With TASK on r²SCAN geometries, we obtain for crystalline germanium (Fd-3m) with 3.4×10²⁰ cm⁻³ of magnesium impurities occupying 0.781% of the lattice sites (periodically repeated neutral dopants, lattice constants fixed at the undoped r2SCAN values, no SOC, L-point conduction band edge) (remark: not checked against measurements) a dopant-induced energy shift of the lowest-lying state split from the valence-band edge of -0.463 eV, a spectral weight of the lowest VBM-derived level of 15 %, a shift caused by doping in the second lowest of the levels split from the top of the valence band of 0.150 eV and a spectral weight of the second-lowest sublevel of the split valence band edge of 83 %.

With PBEsol, we obtain for the band of the Al-C stretch of CH3 bonded to Al and Ru (mixed with the symmetric Ru-O stretch of O bonded to Al and three Ru; Al-C stretch of CH3 bonded to Al; the lower in wavenumber of 2 such; one mode per cell) at the reacting site after the step AlMe3 → AlMe2* + Me* on Ru(0001) + 1/4 ML O (hcp hollows, 2×2) (computational cell 1.0 nm² in area) (remark: such values missed their lab check in r2SCAN+rVV10; the product may have lower forms) a harmonic frequency ω of 480 cm⁻¹.

With rev-vdW-DF2//r²SCAN+rVV10, we obtain for GaN(10-10) with one F on each top Ga and one H on each top N, after 3.0 N per nm² are each replaced by 3 F (periodic surface cell, 0.99 nm² in area) (remark: a rebuilt layer, which a real surface needn't reach) a ΔV_vac relative to the unmodified surface, referenced to the bulk-like potential in the slab interior of 0.41 eV.

Calculations on a silicon vacancy near the interface of SiO2 with the (001) surface of relaxed Si0.25Ge0.75 (at a depth of 8.0 Å in the Si0.25Ge0.75 from interface 1, with 3 Ge + 1 Si as nearest neighbors) with HSE06 (remark: one site in one model; includes a wider rearrangement of the stack; not converged with the cell's size; this method missed its lab check) yield an effective correlation energy U_eff at charge state -1 of 0.19 eV, an effective correlation energy U_eff at charge state -2 of 0.48 eV and an effective correlation energy U_eff at charge state -3 of 0.30 eV.

Calculations on Pt on Si's site next to Sb on Si's site in diamond cubic Si (Fd-3m) (net spin 1 μB at charge 0 and 0 μB at charge -1) with r²SCAN (remark: the spin is unsure; this method missed its lab check) yield an E(0/-) - E_VBM of 0.73 eV and an E_CBM - E(0/-) of 0.04 eV.

With r²SCAN+rVV10, we obtain for the polar Pca2₁ phase of HfO2 with 6.25 cat.% Y and 6.25 cat.% P (at zero stress, single quasirandom Hf28Y2P2O64 supercell without domain walls, tensor axes: 1 long axis, 3 along P (P = 0 in fluorite)) (remark: not checked against measurements) a stress-form piezoelectric constant (e33) of -1.86 C/m2, a stress-form piezoelectric constant (e31) of -1.00 C/m2, a stress-form piezoelectric constant (e32) of -1.93 C/m2, a stress-form piezoelectric constant (e15) of -0.03 C/m2 and a stress-form piezoelectric constant (e24) of 0.28 C/m2.

With HSE06 ΔSCF on r²SCAN+rVV10 geometries, we obtain for a surface O atom (bonded to H and 3 Al; donating an H bond to O; 0.1 Å above the adsorbate-free surface's top heavy atom) beside reacted acetic acid (split into C2H3O2 (on Al) and H (on O)) on bare α-Al2O3(1-102) (coverage 0.82 per nm²) (remark: other products may be lower) an O 1s binding energy (referenced to the vacuum level of the adsorbate-free surface, calibrated to one measured line) of 538.05 eV and an O 1s chemical shift referenced to the substrate's own O 1s line of 2.14 eV.

Calculations on an O atom (bonded to 2 In and 2 Zn; 3.31 Å from the defect) at interstitial H (charge -1; as a hydroxyl; nearest metals In at 2.5 Å, Zn at 2.5 Å, Zn at 2.6 Å, Zn at 2.6 Å and Zn at 2.7 Å) in amorphous In-Zn oxide (In:Zn = 1:3) with LAK on r²SCAN geometries (remark: such values missed their lab check; a learned potential made the glass; it may ionize in a larger cell; metals trap two of the electrons, and in HSE06 such forms are almost never as stable as charge +1; includes a lasting rearrangement of the glass) yield a ¹⁷O QCC (C_Q) of 2.59 MHz.

Calculations on a shorted capacitor of wurtzite Al0.67Sc0.33N (0001) between Mo(110) electrodes (8 cation planes thick, ordered alloy with zigzag chains of the rarer cation, bcc Mo strained to fit the film, single domain, with 1/3 O added for each outermost cation at its top interface, polarized toward the top interface, at the interface that the polarization points toward) with r²SCAN+rVV10 (remark: not checked against measurements; an interface reacted) yield an areal number density of film Al to electrode Mo contacts of 8.4 per nm², a minimum distance between Al in the film and Mo in the electrode of 2.84 Å, an average Al(film)–Mo(electrode) bond length of 3.05 Å, an areal number density of film Sc to electrode Mo contacts of 14.5 per nm², a minimum distance between Sc in the film and Mo in the electrode of 2.92 Å and an average Sc(film)–Mo(electrode) bond length of 3.53 Å.

Calculations on a freestanding ZrO2 membrane with (-111) faces and 6 cation layers, derived from the monoclinic P21/c polymorph (clean surfaces, 1 Ba substituting for Zr and 1 O vacancy per 44 Å² cell, dopants in the surface cation layer) with r²SCAN+rVV10 (remark: not checked against measurements) yield a dopant solution energy per Ba atom, rock-salt BaO consumed and monoclinic ZrO2 released of -1.103 eV per Ba and a vacuum-level offset of the doped film minus that of the undoped film (dopant-side face relative to the opposite face) of -1.75 eV.

With PBEsol on HSE06 geometries, we obtain for a nearest-neighbor N(O)–La(Zr) pair in zircon-type ZrSiO4 (charge +1, spin 1/2, about C1 symmetry, nucleus: Zr with 7 O at 2.04 to 2.50 Å and 1 N at 2.26 Å, 2.26 Å from the atom with the most spin) (remark: a lower, rearranged state exists) a ⁹¹Zr nuclear quadrupole coupling constant (NQCC) of 27.5 MHz and a spin density integrated over the atom's Voronoi cell of 0.005 electrons.

With detailed balance with unit sticking on r²SCAN+rVV10//rev-vdW-DF2, we obtain for the Al(C2H5)2(acac) adsorbate on the aluminum-terminated NiAl (100) surface (acac: acetylacetonate) (remark: the same calculation in rev-vdW-DF2 missed its lab check on binding energies) a log10 of the thermal desorption rate constant k_des in s⁻¹ at 200 °C of -17.4, a log10 of the thermal desorption rate constant k_des in s⁻¹ at 300 °C of -10.8 and a log10 of the thermal desorption rate constant k_des in s⁻¹ at 400 °C of -6.2.

Calculations on the reaction MoCp2Cl2(g) + 2 CH3CH(CH3)OH(g) → Mo(s) + 2 CpH(g) + 2 CH3C(CH3)O(g) + 2 HCl(g) with CCSD(T) with measured sublimation enthalpies yield a ΔHr at 298 K of 2.03 eV.

With optB88-vdW//rev-vdW-DF2, we obtain for NH3* → NH2* + H* on Ru/Si-terminated RuSi(110) (CsCl-type) with 6.2 N per nm² already adsorbed (slab area 0.97 × 10⁻¹⁴ cm² per cell) (remark: the same calculation in rev-vdW-DF2 missed its lab check on clean surfaces' barriers; the surface itself rearranges; an adsorbed state may be short-lived) a reverse activation energy relative to the separately adsorbed products of 0.78 eV.

With r²SCAN+rVV10, we obtain for a C atom (bonded to 3 H and N; C-N 1.49 Å) of intact adsorbed Hf(NEtMe)4 on bare β-Si3N4(0001) (coverage 0.67 per nm²) (remark: the surface is metastable, as it has a lower form; partly dissociated, with a bond stretched by over 18%) a minimum bond distance r_min(C–H) of 1.08 Å, a C-H bond length (max) of 1.09 Å and a Δz above the uppermost heavy atom of the adsorbate-free surface of 1.7 Å.

With r²SCAN, we obtain for a nearest-neighbor Na(Zn)–Cu(Zn) pair in ZnO (lowest formation energy configuration for each q) (remark: not checked against measurements) an algebraically smallest eigenvalue of Pij, the elastic dipole tensor, in the -1 charge state with EF at the valence-band edge (positive if the crystal expands) of 1.6 eV, a median eigenvalue of Pij for q = -1 and EF = Ev (positive = lattice expansion) of 3.9 eV and a highest elastic dipole principal value for the defect with charge -1, Fermi level at the top of the valence band (expansion positive) of 4.2 eV.

Calculations on a Ru atom (bonded to 8 C, and to Cu of the surface) of intact adsorbed RuCpEt(CO)2 on pristine Cu(111) (adsorption density 1.14 nm⁻²) with RPBE ΔSCF on r²SCAN+rVV10 geometries (remark: not checked against measurements; less sure for a transition metal in a compound) yield a core-level Ru 3d5/2 binding-energy shift (relative to Ru bonded to 8 C in gaseous RuCpEt(CO)2, after adding the adsorbate-free surface's work function) of -1.78 eV.

With r²SCAN, we obtain for a nearest-neighbor F(i)–Y(Zr) pair in baddeleyite (ZrO2) (charge -2, atom: Y with 7 O at 2.21 to 2.43 Å and 1 F at 2.43 Å, part of the defect) a ground-state q_Bader(Y) of 2.24 e.

Calculations on the etch reaction MnCl2(s) + PF3(g) → MnCl2(PF3)(g) of MnCl2 (bulk) (R-3m) with HSE06-D3(BJ)//r²SCAN+rVV10 (remark: only r2SCAN+rVV10 has a lab check's verdict) yield an overall reaction energy, normalised to the number of atoms removed of 2.10 eV.

With r²SCAN ΔSCF on r²SCAN+rVV10 geometries, we obtain for a Si atom (in C3H9Si; bonded to 3 C, and to O of the surface) of reacted SiMe3Cl (split into C3H9Si (on O and Y) and Cl (on Y)) on bare bixbyite Y2O3(111) (coverage 0.52 per nm²) (remark: its lab check passed, but had no case like this; other products may be lower) a Si 2p3/2 binding energy (referenced to the vacuum level of the adsorbate-free surface, calibrated to one measured line) of 105.71 eV.

With HSE06//r²SCAN+rVV10, we obtain for the reaction O(surface) + 2 HCl(g) → 2 Cl(surface) + H2O(g) on hexagonal La2O3(0001), originally bare, after O-to-Cl substitution of 5.8 O per nm² at 2 Cl per replaced O (periodic surface cell, 1.20 nm² in area) (remark: not checked against measurements; a rebuilt layer, which a real surface needn't reach) a mean energy change of the reaction on going from zero to this coverage of -2.90 eV and an incremental reaction energy, averaged from 3.3 per nm² up to this coverage of -2.64 eV.

Calculations on a Ga atom (bonded to 5 O at 1.81 to 2.00 Å) in amorphous multicomponent oxide with In, Ga and Zn cations in a mole ratio of 2:3:1 (defect-free, melt-quenched sample 3) with r²SCAN with semicore states (remark: such values missed their lab check; a learned potential made the glass) yield a ⁷¹Ga NMR quadrupolar coupling parameter C_Q of -13.3 MHz.

With HSE06 on r²SCAN geometries, we obtain for an In atom (with a share of the trapped electrons; neighbours O at 2.14, 2.16, 2.21 and 2.26 Å; nearest metal In at 3.22 Å; 2.03 Å from the defect) at an O vacancy with one H 4.4 Å away (charge -1; as H on metal; the missing O was bonded to 2 In and 2 Zn; the metals nearest to the vacant site are In at 1.8 Å, In at 2.0 Å, Zn at 2.2 Å, Zn at 3.2 Å and In at 3.5 Å) in amorphous In-Zn-O with In:Zn = 2:1 (remark: such values missed their lab check, which had only other elements; a learned potential made the glass; the structure isn't a minimum in HSE06; it may ionize in a larger cell; metals trap two of the electrons, and in HSE06 such forms are almost never as stable as charge +1) a quadrupole coupling constant C_Q of ¹¹⁵In of 216 MHz and a quadrupolar asymmetry of 0.79.

Calculations on La on Zr's site next to Ta on Hf's site in HfZrO4 (Pc) (polar orthorhombic phase, Hf and Zr in alternate (001) planes, charge +1, spin 1/2, about C1 symmetry, nucleus: O with 1 O at 2.07 Å, 2 Hf at 2.20 to 2.33 Å and 2 Zr at 2.22 to 2.27 Å, 2.07 Å from the atom with the most spin) with HSE06 (remark: a lower, rearranged state exists) yield a principal component of A(¹⁷O) with the smallest absolute value of -6.53 MHz, a principal component of A(¹⁷O) with the second-largest magnitude of -6.96 MHz, a ¹⁷O HFC principal value Aii (greatest in magnitude) of -204 MHz and a core contribution to the ¹⁷O Fermi contact term of 56.3 MHz.

With r²SCAN, we obtain for the (001) surface of Bi2O2Se (I4/mmm) (anti-ThCr2Si2-type structure, 18.4 Å slab, relaxed in the 1×1 cell, a cut that shares one atomic plane's atoms between the two sides, with O outermost on both sides, for the Bi atom 0.51 Å below the outermost atom) (remark: the clean faces are a reconstruction, which may need heat to form; may depend on the slab's thickness) a vertical shift from the bulk lattice site (positive towards the vacuum) of 0.28 Å, a magnitude of the lateral shift from the unrelaxed bulk position of 1.96 Å, a Bader effective charge Q of 1.54 e and a nearest Bi–O separation of 2.191 Å.

With r²SCAN, we obtain for Er(Ti) in tetragonal BaTiO3 (remark: the perfect host is probably unstable at 0 K) a nearest-neighbour Er–O distance, charge state +1 of 2.12 Å and a distance of the Er atom from the lattice site, charge +1 of 0.07 Å.

Calculations on an amorphous multicomponent oxide with In, Ga and Zn cations in a mole ratio of 3:1:1 (defect-free, melt-quenched sample 8) with LAK ΔSCF on r²SCAN geometries (remark: such values missed their lab check; a learned potential made the glass) yield a change in mean BE(O 1s) − mean BE(In 3d) vs. crystalline In2O3 of -0.02 eV, a change in the mean core-level separation Eb(O 1s) − Eb(Ga 2p) compared with the β-Ga2O3 crystal of -0.42 eV and a change in mean BE(O 1s) − mean BE(Zn 2p) vs. crystalline ZnO of -0.38 eV.

With HSE06 on r²SCAN+rVV10 geometries, we obtain for monoclinic (P21/c) Hf0.5Zr0.5O2 with Lu on 6.25% of the cation sites and compensating vacancies on 1.56% of the O sites (clamped to the polar phase's (001) plane at -2% biaxial strain, in its own lowest orientation, one quasi-random Hf15Zr15Lu2O63 cell) (remark: not checked against measurements) a highest occupied energy level vs. that of the ferroelectric Pca2_1 film, aligned on the anions of -0.14 eV and an anion-aligned conduction band edge, with the polar Pca21 film's conduction band edge as zero of 0.02 eV.

With HSE06, we obtain for Rh(Ge) in argutite (GeO2) (charge +1, spin 1, about D2h symmetry, nucleus: Ge with 6 O at 1.85 to 1.91 Å, 2.93 Å from the atom with the most spin, mean of 2 alike) a ⁷³Ge quadrupolar coupling constant of 19.2 MHz, a η_EFG of 0.68, a spin density integrated over the atom's Voronoi cell of -0.004 electrons, a local s-channel spin population (PAW-sphere projection) of -0.002 electrons and a local p-channel spin population (PAW-sphere projection) of -0.003 electrons.

Calculations on the band of the Si-O stretch of OH bonded to Si (mixed with the bend of OH bonded to Si; motion of the slab's own bonds; the lower in wavenumber of 2 such; one mode per cell) at the reacting site after the step O-SiMe3* + BCl3 → O-BCl2* + SiMe3Cl (earlier: SiMe3(NMe2) binds at O-H and loses NMe2 as HNMe2) on alpha-cristobalite SiO2 (101) surface carrying 4.9 × 10¹⁴ single silanols/cm² (computational cell 1.6 nm² in area) with r²SCAN+rVV10 (remark: not checked against measurements; the product may have lower forms) yield an IIR per cell (E ⊥ surface) of 13 km/mol.

With HSE06, we obtain for a nearest-neighbor C(i)–S(C) pair in 4H-SiC (4H polytype, charge +1, spin 1/2, on the hexagonal site of C, about C1 symmetry, nucleus: Si with 4 C at 1.73 to 1.89 Å, 1.73 Å from the atom with the most spin) (remark: the isotropic part lacks core polarization) a ²⁹Si isotropic hf coupling (Axx + Ayy + Azz)/3 of 27.3 MHz and an anisotropic part b of the silicon-29 hyperfine interaction (where A∥ = a + 2b) of 1.23 MHz.

Calculations on a single Zr adatom at an A step (with a square microfacet) of Ti(0001) with RPBE (remark: the same calculation in r2SCAN+rVV10 missed its lab check on metal adatoms) yield an E_ads at the step foot (vs. free atom, negative = bound) of -5.479 eV.